First-principles data

r²SCAN gives the (01-14) surface of Ni3CuGa6 in P3m1 (no spin) a surface energy γ of 1.41 J m⁻².
r²SCAN predicts that the (21-30) facet of hexagonal RbLaO(CO3) in P-6m2 has a surface energy γ of 0.56 J m⁻².
r²SCAN predicts that the (11-22) facet of trigonal ScMo3 in P3m1 has a surface energy γ of 2.38 J m⁻².
r²SCAN predicts that the (011) surface of Na2Li2Sr2CaSi2N6 in P1 (remark: may be polar) has a surface energy γ of 0.92 J m⁻².
r²SCAN predicts that the (210) facet of cubic Pb2RhTaO6 in Fm-3m (remark: may be polar) has a surface energy γ of 1.23 J m⁻².
r²SCAN gives the (051) facet of orthorhombic Co3AlSi5 in Imm2 (spin polarisation off) a surface energy γ of 1.82 J m⁻².
r²SCAN gives the (11-1) facet of wolframite-type MgMoO4 in P2/c a surface energy γ of 0.75 J m⁻².
r²SCAN+rVV10 gives the (114) facet of tetragonal BaSr4Te5 in I4/mmm a surface energy γ of 0.54 J m⁻².
r²SCAN+rVV10 predicts that the (10-10) facet of trigonal SiBCP in P3m1 (remark: may be polar) has a surface energy γ of 2.04 J m⁻².
r²SCAN predicts that the (001) surface of Hf7AsO16 in P1 has a surface energy γ of 1.18 J m⁻².
r²SCAN predicts that the (100) facet of cubic CaZr3ON3 in Pm-3m has a surface energy γ of 1.16 J m⁻².
r²SCAN+rVV10 predicts that the (332) facet of tetragonal PbHf3Si4O16 in P-4m2 has a surface energy γ of 2.31 J m⁻².
r²SCAN predicts that the (110) facet of tetragonal Ti5CoSb2 in I4/mcm has a surface energy γ of 1.21 J m⁻².
r²SCAN+U+rVV10 predicts that the (101) surface of NaNi2AlO6 in Cc (no spin) (remark: may be polar) has a surface energy γ of 1.32 J m⁻².
r²SCAN+rVV10 gives the (10-17) surface of Zr2C in R-3m a surface energy γ of 2.09 J m⁻².
r²SCAN gives the (0001) facet of rhombohedral Ba4ScHfTa2O12 in R-3m a surface energy γ of 1.33 J m⁻².
r²SCAN predicts that the (101) facet of tetragonal ScNb4Ge3 in I4/mcm has a surface energy γ of 1.64 J m⁻².
r²SCAN+rVV10 predicts that the (01-12) surface of Ba2Sr2MgCdMo2O12 in R-3 (remark: perhaps lowered by a distortion) has a surface energy γ of 1.34 J m⁻².
r²SCAN gives the (101) facet of orthorhombic DyCoSi in Pnma a surface energy γ of 1.22 J m⁻².
r²SCAN gives the (11-21) facet of hexagonal Hf5Pd3 in P6_3/mcm a surface energy γ of 1.81 J m⁻².
r²SCAN+rVV10 predicts that the (130) facet of monoclinic LiAl5Sb4Te2 in C2 (remark: may be polar) has a surface energy γ of 0.67 J m⁻².
r²SCAN+rVV10 gives the (150) facet of orthorhombic BaHgSe2 in Cmc2_1 a surface energy γ of 0.48 J m⁻².
r²SCAN+rVV10 gives the (110) facet of cubic Sr2Pt in Fm-3m a surface energy γ of 0.70 J m⁻².
r²SCAN gives the (110) facet of monoclinic CsK5B12O20Br2 in Pm (remark: may be polar) a surface energy γ of 0.54 J m⁻².